Simulation summary

Calculations on Sc substituting for Al (Sc<sub>Al</sub>) in cubic ordered In<sub>0.25</sub>Al<sub>0.75</sub>P [#215] (ordered alloy) with DD-RSH-CAM yield a distance from the Sc atom to its nearest neighbour, P (charge 0) of 2.53 Å and a displacement of the Sc atom from the lattice site (charge 0) of 0.01 Å.